Simulation summary

r²SCAN predicts that ZnIn2TiO6 (space group R3, No. 146) has a density ρ of 6.33 g/cm^3, a decomposition energy ΔE_d (compound minus competing phases) of 65 meV/atom and an E_coh of 4.99 eV atom⁻¹.

r2SCAN+U gives Ni11Mn3O16 (space group C2/m, No. 12) a density ρ of 6.04 g/cm^3 and a decomposition energy ΔE_d (compound minus competing phases) of 17 meV/atom.

r2SCAN+U predicts that Tl2V2O7 (space group P21/c, No. 14) has a density ρ of 5.45 g/cm^3 and a decomposition energy ΔE_d (compound minus competing phases) of 0 meV/atom.

r²SCAN gives Ca2Y2HfCO2N2 (space group I4/mmm) a density ρ of 6.08 g/cm^3, a decomposition energy ΔE_d (compound minus competing phases) of 67 meV/atom, an E_coh of 6.39 eV atom⁻¹ and a density of states at the Fermi level of 0.03 per eV per atom.

r2SCAN+U gives Cs8Fe8SnSi15O48 (space group P1) a density ρ of 3.51 g/cm^3 and a decomposition energy ΔE_d (compound minus competing phases) of 20 meV/atom.

r²SCAN predicts that MgRe2N4 (space group Pbcn, No. 60) has a density ρ of 10.01 g/cm^3 and an E_coh of 5.68 eV atom⁻¹.

r²SCAN predicts that RbScO2 (space group P63/mmc) has a density ρ of 4.61 g/cm^3 and an E_coh of 5.55 eV atom⁻¹.

r²SCAN predicts that Ni3AuN (space group Cmcm, No. 63) has a density ρ of 11.15 g/cm^3, a decomposition energy ΔE_d (compound minus competing phases) of 98 meV/atom, an E_coh of 4.38 eV atom⁻¹ and a density of states at the Fermi level of 0.54 per eV per atom.

r²SCAN predicts that Fe2Co (space group P-3m1, No. 164) has a density ρ of 8.27 g/cm^3, a decomposition energy ΔE_d (compound minus competing phases) of 7 meV/atom, an E_coh of 4.84 eV atom⁻¹ and a density of states at the Fermi level of 0.39 per eV per atom.

r²SCAN gives Cs2Li2SiO4 (space group P-1, No. 2) a density ρ of 4.30 g/cm^3, a decomposition energy ΔE_d (compound minus competing phases) of -24 meV/atom and an E_coh of 4.66 eV atom⁻¹.

r²SCAN gives FeMo3S4 (space group P-1, No. 2) a density ρ of 5.77 g/cm^3, a decomposition energy ΔE_d (compound minus competing phases) of 24 meV/atom and an E_coh of 4.87 eV atom⁻¹.

r²SCAN predicts that Ti2AgC (space group R-3m, No. 166) has a density ρ of 6.33 g/cm^3, an E_coh of 5.49 eV atom⁻¹ and a density of states at the Fermi level of 0.662 per eV per atom.

r²SCAN gives Pt2GaGe (space group P21/m) a density ρ of 13.65 g/cm^3, a decomposition energy ΔE_d (compound minus competing phases) of -17 meV/atom, an E_coh of 5.13 eV atom⁻¹ and a density of states at the Fermi level of 0.19 per eV per atom.

r²SCAN gives BaPtZn (space group P63/mmc, No. 194) a density ρ of 8.45 g/cm^3, a decomposition energy ΔE_d (compound minus competing phases) of -41 meV/atom, an E_coh of 3.80 eV atom⁻¹ and a density of states at the Fermi level of 0.39 per eV per atom.

PBEsol predicts that BaCoGa6 (space group P4/mmm, No. 123) has a density ρ of 6.85 g/cm^3 and a density of states at the Fermi level of 0.46 per eV per atom.

r2SCAN+U+rVV10 predicts that VSbO5 (space group P21/c, No. 14) has a density ρ of 5.57 g/cm^3 and a decomposition energy ΔE_d (compound minus competing phases) of 30 meV/atom.